| Compound | Space group | System | Method | Result |
|---|---|---|---|---|
| hexagonal ordered W₀.₈Mo₀.₂N | P6̄m2 | - | PBEsol | volume per atom 10.0 Å³ per atom |
| rhombohedral Ti₂BTe | R3̄m | cell parameters taken from Hf₂BTe | SOGGA | DOS near E_F (about ±0.2 eV) 0.761 states/eV per atom; mean magnitude of the group velocity on the Fermi surface 2.911 10⁵ m/s |
| tetragonal ZrAu₅Sb | P4/mmm | - | HSE06 | DOS near E_F (about ±0.2 eV) 0.431 states/eV per atom; Voigt–Reuss–Hill shear modulus 20.83 GPa; E_VRH 58.63 GPa; elastic constant C11 117.0 GPa; elastic constant C12 96.21 GPa; elastic constant C13 95.98 GPa |
| GdVO4 | P4/nbm | -3% uniaxial strain along [110] | MGGAC | net magnetization 1.17 μB per atom |
| rhombohedral ScInS₂ | R3m | - | PBEsol | elastic constant C44 23.84 GPa; Poisson's ratio (Hill) 0.264; longitudinal sound speed in the polycrystalline material 4.639 km s⁻¹; polycrystalline transverse sound velocity 2.625 km s⁻¹; elastic Debye temperature θ_D 312.4 K |
| monoclinic Ta₂RuCN₂ | Pm | - | MS-PBEl | DOS near E_F (about ±0.2 eV) 0.480 states/eV per atom |
| orthorhombic LaGaOSe₂ | Aem2 | - | HSE06 | volume per atom 21.7 Å³ per atom |
| monoclinic AgZn₂AlS₃O | Cm | - | r2SCAN | avg. distance from S to its 4 NNs 2.367 Å; avg. distance from O to its 4 NNs 2.056 Å |